Computed values

r2SCAN meta-GGA predicts that TiVN2 (R-3m, no. 166) has a mass density of 5.68 g/cm^3, an energy above the convex hull of competing phases of 27 meV per atom, a cohesion energy of 6.35 eV per atom and a Fermi-level density of states of 0.12 per eV per atom.

Experiment gives LiFeO2 (cubic, Fm-3m) a density of 4.368 g/cm³ (single crystal). r2SCAN+U predicts that LiFeO2 (Fd-3m) has a mass density of 4.31 g/cm^3 and an energy above the convex hull of competing phases of 28 meV per atom.

r2SCAN+rVV10 gives Bi2SF4 (R-3m) a mass density of 8.39 g/cm^3, an energy above the convex hull of competing phases of 61 meV per atom and a cohesion energy of 3.76 eV per atom.

DFT (PBE) predicts that KCuMnS3 (Cmcm, no. 63) has a mass density of 3.48 g/cm^3, an energy above the convex hull of competing phases of 38 meV per atom, a cohesion energy of 3.57 eV per atom and a Fermi-level density of states of 0.25 per eV per atom.

Experiment gives MnO (Fm-3m) a density of 5440 kg/m³ (293 K). r2SCAN+U+rVV10 predicts that MnO (P63/mmc, no. 194) has a mass density of 5.41 g/cm^3 and an energy above the convex hull of competing phases of 38 meV per atom.

DFT (PBE) predicts that ThCr2Si2-type KNi2Se2 has a mass density of 5.09 g/cm^3, an energy above the convex hull of competing phases of 52 meV per atom, a cohesion energy of 3.64 eV per atom and a Fermi-level density of states of 1.18 per eV per atom.

Experimentally, Li2Sb (P-62c) has a density of 3.79 g/cm³ (Mg2Ga type, directly measured density). r2SCAN meta-GGA predicts that Li2Sb (P-62c, no. 190) has a mass density of 3.79 g/cm^3, an energy above the convex hull of competing phases of -5 meV per atom, a cohesion energy of 2.57 eV per atom and a Fermi-level density of states of 0.16 per eV per atom.

r2SCAN+rVV10 gives BiPd3O4 (Pm-3n, no. 223) a mass density of 9.74 g/cm^3, an energy above the convex hull of competing phases of 87 meV per atom, a cohesion energy of 4.13 eV per atom and a Fermi-level density of states of 0.42 per eV per atom.